Computed values

MS2 gives C2Mg in P4_2/mnm (+0.8% biaxial strain in the (001) plane) an optical absorption threshold at 10 per micron of 4.776 eV, a power reflection coefficient at 589 nm of 13.87 %, a n at 589 nm of 2.187, an imaginary part of the refractive index at 589 nm of 0.000, a n at 193 nm of 2.399 and an imaginary part of the refractive index at 193 nm of 1.986.

DD-r2SCANH predicts that BeHg2Te3 in Cmc2_1 has an optical absorption threshold at 10 per micron of 2.208 eV, a power reflection coefficient at 589 nm of 34.32 %, a n at 589 nm of 3.792, an imaginary part of the refractive index at 589 nm of 0.360, a n at 193 nm of 1.727 and an imaginary part of the refractive index at 193 nm of 2.323.

r²SCAN gives GePbSe4Sr in Ama2 (+2.4% shear strain between [100] and [010]) an optical absorption threshold at 10 per micron of 2.418 eV, a power reflection coefficient at 589 nm of 29.84 %, a n at 589 nm of 3.404, an imaginary part of the refractive index at 589 nm of 0.103, a n at 193 nm of 1.790 and an imaginary part of the refractive index at 193 nm of 1.990.

HSE gives SnTe in P6_3/mmc (started as wurtzite) an optical absorption threshold at 10 per micron of 1.063 eV, a power reflection coefficient at 589 nm of 48.86 %, a n at 589 nm of 3.079, an imaginary part of the refractive index at 589 nm of 2.728, a n at 193 nm of 0.965 and an imaginary part of the refractive index at 193 nm of 1.574. In experiments on SnTe (rock salt, Fm-3m), the refractive index is 6.5 (300 K).